Crystal, Space group, System, Functional, Remark, ΔE_sub [eV]
Sr3Ca5, Cmmm, "Na substituting for Ca (site 2 of 3), 1 in 20", DFT (PBEsol), -, 0.17
Se2S, P21, "Sb substituting for Se (site 2 of 2), 1 in 24", HSE06+D3(BJ), doubtful: it includes the strain energy of another functional's geometry, 0.50
Al6C3N2, No. 166, "Ir at the Al position (Ir_Al) (next to 1 N), 1 in 24", vdW-DF-cx, doubtful: it includes the strain energy of another functional's geometry, 3.94
L12 NbRu3, -, "Ta at the Nb position (Ta_Nb), 1 in 8", DFT (PBEsol), -, -0.21
Sr4CaB3N6, No. 229, "O at the N position (O_N), 1 in 12", MS-B86bl, doubtful: it includes the strain energy of another functional's geometry, -2.36
ZrV2O7, Pa-3, "As substituting for O (next to 1 V), 1 in 28", HSE06 hybrid DFT, -, 5.74
Hf2PdSi2 (hafnium palladium silicide), No. 71, "As at the Si position (As_Si), 1 in 16", rev-vdW-DF2, doubtful: it includes the strain energy of another functional's geometry, 0.32
Ti2C, I41/amd, "Sb substituting for Ti, 1 in 16", r2SCAN+SOC, doubtful: it includes the strain energy of another functional's geometry, 3.25
Sc3Pd2In3, P-62m, "Al substituting for In, 1 in 9", r2SCAN+rVV10, doubtful: it includes the strain energy of another functional's geometry, 0.21
Rb2K4SbBi, No. 187, "Cs at the Rb position (Cs_Rb) (next to 3 Bi and 6 K), 1 in 6", AM05, -, -0.01
ordered Ga0.625Al0.375As, No. 115, "Bi at the As position (Bi_As) (next to 1 Al and 3 Ga), 1 in 32", DFT-LDA, doubtful: it includes the strain energy of another functional's geometry, 1.14
Sr-Zn-Sn compound Sr3Zn2Sn4, No. 12, "Ge at the Sn position (Ge_Sn) (3-fold site), 1 in 12", DFT (PBEsol), -, 0.18
Rb2SeBr4, No. 139, "Te at the Br position (Te_Br), 1 in 16", DFT-LDA, doubtful: it includes the strain energy of another functional's geometry, 2.29
Cd5ZnS6 (cadmium zinc sulfide), No. 157, "Br at the S position (Br_S) (site 1 of 3), 1 in 18", SevenNet-0 (machine-learned potential), -, -0.21
Sr2Au3Zn4Al, C222, "Ga substituting for Au (5-fold site), 1 in 9", N12, doubtful: it includes the strain energy of another functional's geometry, 0.33
LiBaPO4, Cc, "Si substituting for P, 1 in 6", optB88-vdW, doubtful: it includes the strain energy of another functional's geometry, 1.46
zircon-type LuVO4, -, "Ru at the vanadium position (Ru_V), 1 in 6", HSE06 hybrid DFT, doubtful: it includes the strain energy of another functional's geometry, 7.54
MgBe2Te3, Cc, "Au substituting for Be (site 1 of 2), 1 in 12", MS1, doubtful: it includes the strain energy of another functional's geometry, 1.41
Pt-Au-Sn compound PtAu2Sn3, No. 167, "Ge at the Sn position (Ge_Sn), 1 in 12", PET-OMAD-S (machine-learned potential), -, 0.53
Mg-Y-Au compound Mg2YAu, No. 216, "Sc at the Y position (Sc_Y), 1 in 8", MACE-MPA-0 (machine-learned potential), -, 0.10
Y-Cu-Ga compound Y3Cu8Ga, No. 8, "Zn at the Cu position (Zn_Cu) (site 2 of 4), 1 in 24", HSE06 hybrid DFT, doubtful: it includes the strain energy of another functional's geometry, -0.32
In3Te4 (indium telluride), No. 166, "B at the Te position (B_Te) (3-fold site), 1 in 16", r2SCAN+D3(BJ), -, 3.60
chalcopyrite CuBS2, -, "Zn substituting for B, 1 in 10", DFT-LDA, doubtful: it includes the strain energy of another functional's geometry, 0.13
CV2, No. 164, "Sn at the vanadium position (Sn_V), 1 in 18", MACE-MPA-0 (machine-learned potential), -, 2.60